Computed values

We ran r2SCAN meta-GGA on an Ga3-coordinated O that takes the place of an N dangling-bond atom near the interface of Si<sub>3</sub>N<sub>4</sub> deposited on polar-face GaN (1.0 Å deep in GaN, interface 2, N-face (000-1) GaN/Si<sub>3</sub>N<sub>4</sub>) (remark: one site in one model; not checked against measurements) and found that its ΔE<sub>pass</sub> vs. O<sub>2</sub> and N<sub>2</sub> molecules, Fermi level at the GaN midgap (exothermic < 0) is -3.96 eV.